Crystal; Symmetry; System; Method; Remark; Result
Ta5Ru; C2/m; -1.5% uniaxial strain along [010]; DFT-PBEsol; without LO-TO splitting; highest zone-center phonon 204 cm⁻¹
rhombohedral KHBr2; R-3m; -; DFT-HSE06; without LO-TO splitting; highest zone-center phonon 708 cm⁻¹
Al2TeSe; P-6m2; -; PET-OMAD-S+D3(BJ) (machine-learned potential); -; volume 25.9 Å³ per atom
BiMoN3; Cmcm; -; DFT-HSE06; -; calculated smallest direct gap 1.796 eV
trigonal LiCaScF6; P3; -; MVS; doubtful; hole mass (harmonic mean over directions) 4.381 m_e
RbAlSbH; P3m1; -; DFT-PBEsol; -; electron effective mass 0.14 electron masses
hexagonal YZn3N3; P63/mmc; -; SevenNet-0 (machine-learned potential); -; lowest optical phonon at the zone centre (negative if imaginary) 50.37 cm⁻¹
Rb2SrCd2O4; C2/m; -; OFR2; -; formation energy -1.55 eV per atom